We ran DFT (PBEsol) on RePt₃ (I4/mmm) and found that its intrinsic resistivity at 300 K is 10.1 μΩ cm.

We ran r2SCAN+SOC on ZrMoW₂N₂ (Amm2) and found that its formation energy from the elements is -0.41 eV atom⁻¹.

We ran HSE06 hybrid DFT on Ag₂SbAlSe₄ (I-4) and found that its softest optical mode frequency at q = 0 (negative if unstable) is 18.35 1/cm.

When Pd₅CdSe (P4/mmm) is calculated with vdW-DF3-opt1 (remark: doubtful: it includes the strain energy of another functional's geometry), the formation energy from the elements is -0.27 eV atom⁻¹.

When Ga2AlAs3 (P3m1) (at 1 GPa) is calculated with DFT-LDA, the theoretical band gap is 0.71 eV.

We ran r2SCAN meta-GGA on HgPbF₆ (R-3) and found that its formation energy from the elements is -1.90 eV atom⁻¹.

When CaV2O4 (Fd-3m) is calculated with r2SCAN meta-GGA, the total magnetic moment per atom is 0.57 μB/atom.

We ran r2SCAN meta-GGA on Hf₃Al₂B₄ (R32) (-1.6% uniaxial deformation along [1-100]) and found that its volume per atom is 12.3 Å³ per atom.

When HgTl2Cl2 (I4/mmm) is calculated with PBE0-1/3, the theoretical band gap is 4.13 eV.

We ran DFT (PBEsol) on Cd5SSeTe3 (Cm) and found that its formation energy from the elements is -0.45 eV atom⁻¹.

We ran MACE-MPA-0 (machine-learned potential) on L12 FePt₃ (Pm-3m) (+3% [110] uniaxial strain, lateral dimensions fixed) (remark: not the ground state) and found that its softest optical mode frequency at q = 0 (negative if unstable) is 101.5 1/cm.

Experimentally, Sb2Se3 (orthorhombic, Pnma) has a band gap of 1.2 eV. When Sb₂Se₃ (P-1) is calculated with rVV10, the theoretical band gap is 0.91 eV.